DFT results

Formula, Functional, Remark, Result
Pbcn Mo2C(010) on P42/mnm SnO2(100), r2SCAN+rVV10 with HSE06 band edges, this method failed a lab check: a barrier's change between two metals on one substrate, φBn -0.38 eV; φBp 3.23 eV
tetragonal TiAlN2(001) [rock salt (100)]/γ-Ca2GeO4(101) interface, r2SCAN+rVV10 with HSE06 band edges, this method failed a lab check: a barrier's change between two metals on one substrate, φBn 0.28 eV; φBp 5.17 eV
cubic LaCd(100)/defect chalcopyrite ZnAl2Te4(100) interface, r2SCAN+rVV10 with HSE06 band edges, this method failed a lab check: a barrier's change between two metals on one substrate, φBn 0.83 eV; φBp 1.36 eV
ZrW2/6H-SiC(0001) metal-semiconductor junction, r2SCAN with HSE06 band edges, this method failed its lab check, φBn 0.88 eV; φBp 2.03 eV
Cu(100)/monolayer MoSe2 contact, r2SCAN+rVV10 with HSE06 band edges, "this method failed a lab check: a barrier's change between two contacts, against spectra", φBn 0.667 eV; φBp 1.138 eV
ε-Ni3N(0001)/tetragonal Ca4As2O(101) interface, r2SCAN+rVV10 with HSE06 band edges, this method failed a lab check: a barrier's change between two metals on one substrate, φBn 0.74 eV; φBp 1.12 eV
hexagonal Mn5Ge3(10-10)/tetragonal AlInP2(100) [zincblende (110)] interface, r2SCAN+rVV10 with HSE06 band edges, this method failed a lab check: a barrier's change between two metals on one substrate, φBn 1.19 eV; φBp 1.00 eV
Ti3Pt5/InAlAs2(110) metal-semiconductor junction, r2SCAN with HSE06 band edges, this method failed its lab check, φBn 0.49 eV; φBp 0.88 eV
Pnma ZrPtGe(100) on R-3m NaTmS2(10-14), r2SCAN+rVV10 with HSE06 band edges, this method failed a lab check: a barrier's change between two metals on one substrate; 4f levels left out, φBn 0.17 eV; φBp 3.00 eV
CsCl-type HoMg(100)/orthorhombic SrV2O6(001) interface, r2SCAN+rVV10 with HSE06 band edges, this method failed a lab check: a barrier's change between two metals on one substrate; 4f levels left out, φBn 0.55 eV; φBp 3.65 eV
Fe(110) in contact with β-gallia-type Ga2O3(100), r2SCAN+rVV10 with HSE06 band edges, -, φBn 0.33 eV
Rh(111) on MgGa2O4(001) (spinel structure), r2SCAN+rVV10 with HSE06 band edges, -, φBn 1.91 eV
TaC/InAlP2(001) metal-semiconductor junction, r2SCAN with HSE06 band edges, this method failed a lab check: a barrier's change between two contacts on one III–V crystal; this method failed a lab check: a barrier's change between two nitrides or other such compounds on Si or Ge, φBn 0.92 eV; φBp 1.31 eV
rhombohedral Ti5Al2C3(0001)/tetragonal SnO2(110) interface, r2SCAN+rVV10 with HSE06 band edges, this method failed a lab check: a barrier's change between two metals on one substrate, φBn -0.48 eV; φBp 3.33 eV
TaSi2/AlN(000-1) metal-semiconductor junction, r2SCAN with HSE06 band edges, this method failed its lab check, φBn 1.64 eV; φBp 3.97 eV
La2Ni3/ZnS(110) metal-semiconductor junction, r2SCAN with HSE06 band edges, this method failed its lab check, φBn 0.61 eV; φBp 2.75 eV